Calculated properties

r2SCAN meta-GGA gives a neutral missing Ta atom (site 2 of 3) in tantalum chromium nitride (Ta3Cr5N4) [#99] (48-atom host supercell) (remark: doubtful: the cells may be in different spin or electronic states, so their differences needn't come from the stated change) an avg. 1NN radial relaxation around the defect (+ outward, − inward) of 0.048 angstrom and a greatest distance moved by any host atom of 0.205 angstrom.

r²SCAN+D3(BJ) predicts that a free-standing 2D crystal of thallium oxychloride (TlOCl) [#59] (1 ML) has an electron affinity χ of 6.39 eV.

HSE06 hybrid DFT predicts that intermetallic HfZrW2Ag2 [#74] has a computed Eg of 0.00 eV.

Measurements on undoped WO3 (phase not stated) find a band gap of 2.8 eV (orthorhombic). r²SCAN0 predicts that Te substituting for W in WO3 [Pm-3m] (1 in 8) has a computed largest energy gap near the Fermi level of 2.642 eV and a computed energy gap between occupied and unoccupied states of 2.642 eV.

r2SCAN meta-GGA predicts that MnAuGa2 [Pmma] has a magnetic moment per atom of 0.74 μB per atom.

HSE06 hybrid DFT gives an intermetallic La3Co3Bi(0001) slab [#176] (8.5 Å thin film) a computed Eg of 0.00 eV.

DFT (PBEsol) predicts that LaAuGa2 [C2/m] has a density of states N(E) averaged over approximately EF ± 0.4 eV of 0.468 states/eV per atom.

SG4 gives Pt2SbSe3 [#147] a density of states N(E) averaged over approximately EF ± 0.4 eV of 0.379 states/eV per atom.

r²SCAN+SOC predicts that KTlCl2 [R3m] (remark: doubtful) has an orientationally averaged effective hole mass (harmonic average) of 1.669 m_e.

DFT (PBEsol) gives a (11-20)-oriented surface of rubidium scandium telluride (RbScTe2) [#166] (4.3 Å thin film) a surface energy γ of 0.27 J/m^2.

HISS gives a (0 1 0)-oriented surface of rubidium thallium cadmium selenide (RbTlCdSe2) [#12] (4.4 Å thin film) a valence band maximum below the vacuum level of 4.51 eV.

HSE06 hybrid DFT predicts that a neutral missing O atom (site 1 of 2) in barium calcium ruthenium oxide (Ba2CaRuO6) [#87] (30-atom host supercell) (remark: not the ground state; doubtful: the run may have ended in a false, metastable or unconverged electronic or spin state) has a density of states N(E) averaged over approximately EF ± 0.4 eV of 0.196 states/eV per atom and a DOS spin polarization near EF of 98.83 %.